First-principles data

formula	space group	case	theory	remark	result	experiment
GaB3N3As	Cm	sheet, 1 layer	r2SCAN	-	electron effective mass m* 0.67 m_e	-
B2 ScRu	Pm-3m	(110) surface, 4.5 Å film	PBEsol	-	work function φ 3.6 eV	-
ZrTiN2	#12	-	PET-MAD-S 1.6 (machine-learned potential)	-	enthalpy of formation -1.9 eV per atom	-
W6Mo	#12	(110) face, 4.3 Å film	r2SCAN	-	work function φ 4.6 eV	-
β-HgS	#216	(110) face, 12.5 Å film	PBEsol+D3(BJ)	-	EA 5.0 eV	-
hcp Co	P63/mmc	(0001) surface, 8.0 Å film	MACE-MPA-0 (machine-learned potential)	-	surface energy 2.3 J/m^2	Co (β (HCP), P63/mmc): mean surface energy = 2.1 J/m²
GeSi2C2Sn	#8	(010) face, 6.9 Å film	r²SCAN+rVV10	-	EA 4.6 eV	-
MgS2	#166	-	r2SCAN	-	enthalpy of formation -1.0 eV per atom	-
SnGe	P3m1	(11-20) surface, 6.5 Å film, hydrogen-capped	r2SCAN	-	valence band maximum below the vacuum level 4.8 eV	-
CsPbBr2Cl	#123	-	PET-OMAD-S (machine-learned potential)	doubtful: the cell and its end members may not have kept one structure	enthalpy of mixing ΔH_mix from the Pm-3m end members CsPbBr3 and CsPbCl3 1.153 meV per atom	-
InGaS3	#161	neutral S self-interstitial (S(i)), 30-atom cell	PBE	-	maximum displacement of a host atom from its unrelaxed position 0.645 Å	-
Sb4S3Te3	-	Te-site Br (BrTe) (site 1 of 3) in a sheet, 1 in 6	PBEsol	doubtful	work function φ 4.9 eV	-
InGaAlAs3	-	(100) thin film, about 8 Å thick ({100} on the underlying tetragonal axes), with P for the outermost As	PBEsol	-	mean nearest-neighbour distance 2.416 Å; thickness between the outermost atoms 6.479 Å; distance from a substituent to the closest unsubstituted atom of the slab 2.353 Å	-
AlPO4	I-4	(100) surface, 7.6 Å film	HSE06@PBE	-	valence band maximum below the vacuum level 9.8 eV	-
Zr2TiN3	I4/mmm	(110) surface, 6.8 Å film	PBE	-	work function φ 2.4 eV	-
Cu2CdTiS4	#121	(100) face, 10.9 Å film	PBE	-	valence band maximum below the vacuum level 6.3 eV	-
WPb2	#180	(0001) face, 7.6 Å film	PBE	-	mean nearest-neighbour distance 2.919 Å; slab thickness between the outermost nuclei 5.614 Å; min. internuclear distance 2.738 Å	-
Sc2TiSiO7	Cm	-	PBEsol	doubtful	electron effective mass m* 3.51 m_e	-
VMoGe4	#11	-	PET-MAD-S 1.6 (machine-learned potential)	-	enthalpy of formation -0.1 eV per atom	-
Hf3TiS8	#10	neutral Ti self-interstitial (Ti(i)), 24-atom cell, from the pure elements	PBE	doubtful: it includes the strain energy of another functional's geometry	E_f -2.0 eV	-
In4O3Te3	Cm	(010) surface, 6.3 Å film	r2SCAN	-	valence band maximum below the vacuum level 5.7 eV	-
hexagonal WN	#187	-	PBE	-	DOS within ~0.4 eV of EF 0.530 states/eV per atom	-
KAgTe	#129	(100) face, 11.8 Å film	PBE+D3(BJ)	-	calculated direct gap Eg,dir 0.683 eV	-
NiCu5	C2/m	(010) surface, 7.5 Å film	r2SCAN	-	work function φ 4.4 eV	-